Computed values

Task: estimate the r2SCAN+SOC result for Cu2GeS3 (Imm2) (remark: doubtful: it includes the strain energy of another functional's geometry).
Answer: enthalpy of formation -0.4 eV per atom
Experimentally, Cu2GeS3 (Cc) has a formation enthalpy of -213.7 kJ/mol, or -0.3691 eV/atom (298 K, EMF).

Q: What does rev-vdW-DF2 give for Ag2Au2As3PO8 (Pm)?
A: The enthalpy of formation is -0.8 eV per atom.

Task: estimate the DFT-PBEsol result for WMo2CrC4 (Imm2).
Answer: enthalpy of formation -0.2 eV per atom

Q: What does MACE-MPA-0 (machine-learned potential) give for SnSiO4 (Cmmm)?
A: The enthalpy of formation is -2.2 eV per atom.

Q: What does PET-MAD-S 1.6 (machine-learned potential) give for ScIn3Ga2Al4N10 (C2)?
A: The enthalpy of formation is -1.0 eV per atom.

Task: estimate the DFT-PBEsol result for Co3Ga2 (P4/mmm).
Answer: enthalpy of formation -0.2 eV per atom

Q: What does DFT-r2SCAN give for YScO3 (R-3)?
A: The enthalpy of formation is -3.8 eV per atom.

Q: What does PET-OMAD-S (machine-learned potential) give for YScTa2Ir4Sb3P (Pm)?
A: The enthalpy of formation is -0.7 eV per atom.

Task: estimate the DFT-HSE06 result for CsNa5Bi2 (P3m1).
Answer: enthalpy of formation -0.4 eV per atom

Q: What does MS0 give for MgPdF4 (Cmmm) (remark: doubtful: it includes the strain energy of another functional's geometry)?
A: The enthalpy of formation is -2.3 eV per atom.

Q: What does DFT-PBEsol give for Ba4Ru4AsP3F4 (I4mm)?
A: The enthalpy of formation is -2.0 eV per atom.

Task: estimate the DFT-PBEsol result for Ba3SrLa4N4Se4 (P1).
Answer: enthalpy of formation -1.6 eV per atom

Q: What does PET-OMat-S (machine-learned potential) give for Hf3P (I-4)?
A: The enthalpy of formation is -0.8 eV per atom.

Task: estimate the DFT-r2SCAN result for Al5As2P2Sb (Imm2).
Answer: enthalpy of formation -0.6 eV per atom

Task: estimate the r2SCAN-L result for Ru4CoNi3Al8 (I4/mmm) (remark: doubtful: it includes the strain energy of another functional's geometry).
Answer: enthalpy of formation -0.7 eV per atom

Task: estimate the revTPSS result for Cs2SrSn2Se4 (C2/m) (remark: doubtful: it includes the strain energy of another functional's geometry).
Answer: enthalpy of formation -1.2 eV per atom

Q: What does r2SCAN+D3(BJ)-ATM give for Ca3Mg3In2Ga (P-62m)?
A: The enthalpy of formation is -0.4 eV per atom.

Task: estimate the rev-vdW-DF2 result for Zr3NbS8 (R-3m).
Answer: enthalpy of formation -1.6 eV per atom

Task: estimate the HSE06+D3(BJ) result for a sheet of Ag2RhCl6 (R-3) (1 layer) (remark: doubtful: it includes the strain energy of another functional's geometry).
Answer: enthalpy of formation -0.5 eV per atom

Task: estimate the DFT (LDA) result for Mg2GeSiO6 (Cc) (remark: doubtful: it includes the strain energy of another functional's geometry).
Answer: enthalpy of formation -2.8 eV per atom

Q: What does DFT-HSE06 give for Hf2NbWC4 (C2/m) (remark: doubtful: it includes the strain energy of another functional's geometry)?
A: The enthalpy of formation is -0.7 eV per atom.

Task: estimate the DFT-r2SCAN result for TiZnGa (P6_3/mmc).
Answer: enthalpy of formation -0.4 eV per atom

Task: estimate the SevenNet-0+D3(BJ) (machine-learned potential) result for Sc2Se3 (R-3m).
Answer: enthalpy of formation -1.7 eV per atom

Task: estimate the DFT-PBEsol result for MgLaSi2 (I4_1/amd).
Answer: enthalpy of formation -0.6 eV per atom